First-principles data

Crystal  Space group  System  Method  Remark  Result
second transition state in the aqueous cleavage of the Ge-Si bond of Ge(OSiH3)3-SiH3 (a cluster model of SiGe under its native oxide) by HF2⁻  -  3 further explicit waters, etchant at 1 mol/L, associative path; at this point: Ge-F forms and H transfer  B3LYP-D4/C-PCM  -  Ge-Si distance (bond to the leaving group) 2.388 Å; magnitude of the imaginary frequency 95 cm-1; Ge-F distance (forming bond) 2.289 Å; angle between the forming bond and the bond to the leaving group 78 degrees
AlH3(N(CH3)3) adsorbed on Al/Ni-terminated NiAl(110) precovered with 3.2 CH2CHCH2 per nm²  -  0.94 nm² cell  rev-vdW-DF2  -  net Bader charge on the adsorbate 0.20 e; work function change on adsorption -1.52 eV; highest harmonic wavenumber of the adsorbate 3041 cm-1
gas-phase dissociative ionization e⁻ + Nb(NtBu)(OH) → Nb(OH)⁺ + NtBu + 2 e⁻  -  -  r2SCAN-D4//ωB97X-D3(BJ)  not checked against measurements; a ground state's spin is unsure  thermochemical threshold energy at 0 K 11.83 eV
bare TiN(100) slab  -  reaction MoCl5 → MoCl4* + Cl* at a full inhibitor layer of trimethoxy(phenyl)silane (bound by SiPh(OMe)3 → SiC8H11O2* + CH3O*; 1.1 per nm²), 1.78 nm² cell  r2SCAN+rVV10  its electronic state is in doubt  reacting Mo-Cl distance at the transition state 3.68 Å; reacting Mo-Ti distance at the transition state 2.84 Å; reacting Cl-Ti distance at the transition state 3.20 Å
wurtzite ZnO  P63mc  Li on Zn's site next to interstitial H, charge 0, C3v symmetry, local vibrational mode: the 3rd highest of 5, shared by the defect's Li and H, 2-fold degenerate  r2SCAN  its lab check passed, but had no case like this; may lie within the host's longitudinal optical band  harmonic wavenumber 594 cm-1; harmonic wavenumber (from the fewer displacements used to compare functionals) 596 cm-1; harmonic wavenumber (⁶Li in place of ⁷Li at the defect's Li) 614 cm-1
a bilayer of WSSe (S-W-Se from the bottom) on MoSSe (S-Mo-Se from the bottom) in AbA CbC stacking  -  sites lettered from the bottom, anions in capitals, strained to a common lattice  HSE06-D3(BJ) on r2SCAN+rVV10 geometries  not checked against measurements  electrostatic potential step (vacuum above minus below) 1486.1 mV
reaction Ti(N(CH3)2)4(g) + Si2H6(g) → TiSi2(s) + 4 CH3NCH2(g) + 5 H2(g)  -  -  RPBE//rev-vdW-DF2  this method missed its lab check, putting depositions too far uphill  electronic reaction energy 3.86 eV; reaction free energy with each gas at 1 bar (200 °C) -1.18 eV; reaction free energy with each gas at 1 bar (300 °C) -2.07 eV; reaction free energy with each gas at 1 bar (400 °C) -2.97 eV
hydroxylated monoclinic ZrO2(-111), with 4.5 bridging OH per nm²  -  surface O atom (bonded to Zr, and to Zr of the adsorbate; 0.3 Å above the adsorbate-free surface's top heavy atom) beside the adsorbed product of the step (O)2Zr(C5H5)(NMe2)* + H2O → (O)2Zr(C5H5)(OH)* + HNMe2 (earlier: ZrCp(NMe2)3 binds at O-H and loses NMe2 as HNMe2, then the grafted group loses NMe2 as HNMe2 to another O-H), coverage 0.75 per nm²  r2SCAN+rVV10  the product may have lower forms  bond length O-Zr 2.03 Å; bond length O-Zr (to the adsorbate) 1.92 Å